formula, system, method, remark, result
"zinc-blende-type AlN alloyed with Mg and Ge at cation fractions of 16.7% and 16.7%, respectively", "zero pressure, one Al32Mg8Ge8N48 SQS", DFT (r2SCAN), not checked against measurements, total energy difference with respect to the wurtzite phase 21.7 meV per formula unit
Ge on Si's site near the interface of SiO2 on Si(001) (model 3), "1.6 Å into the amorphous SiO2 from interface 2, at a site bonded to 4 O, Fermi level at the VBM of Si, against Ge and Si", DFT (r2SCAN), one site in one model; not checked against measurements, defect formation energy in charge state 0 3.83 eV
amorphous In-Ga oxide (In:Ga = 1:2), "Ga atom (bonded to 5 O; to 6 O without the defect; 2.10 Å from the defect) at an O vacancy (charge 0; the missing O was bonded to 2 In and 2 Ga; nearest metals In at 1.8 Å, Ga at 2.1 Å, Ga at 2.1 Å, In at 2.6 Å and Ga at 3.3 Å)", DFT (r2SCAN), such values missed their lab check; a learned potential made the glass, ⁷¹Ga quadrupolar coupling constant C_Q -20.2 MHz; electric-field-gradient (EFG) asymmetry η 0.70
non-crystalline In-Ga oxide of metal composition In:Ga = 1:1, "O atom (neighbours Ga at 1.84 Å (which has 3 O), In at 2.15 Å (6 O), In at 2.16 Å (5 O); 2.44 Å from the defect) at an O vacancy holding one H (charge -1; as H on metal; the missing O was bonded to 2 In and 1 Ga; nearest metals Ga at 1.5 Å, In at 1.8 Å, In at 2.3 Å, Ga at 3.0 Å and Ga at 3.3 Å)", r2SCAN ΔSCF, "not checked against measurements; a learned potential made the glass; it may ionize in a larger cell; metals trap two of the electrons, and in HSE06 such forms are almost never as stable as charge +1; without the cell's charged background, about 0.2 eV higher per unit of positive charge", O 1s core-level binding energy shift relative to the O average in the defect-free film -0.85 eV